adsorbed CH3NC on Ni(111) was studied in optB88-vdW//rev-vdW-DF2 (remark: the same calculation in rev-vdW-DF2 missed its lab check), where its formation energy relative to CH4(g), NH3(g) and H2(g) equals 2.14 eV.